{"compound": "In7Ag", "space_group": "P-6m2", "method": "GGA-PBEsol", "DOS near EF (about ±0.4 eV) [states/eV per atom]": 0.444}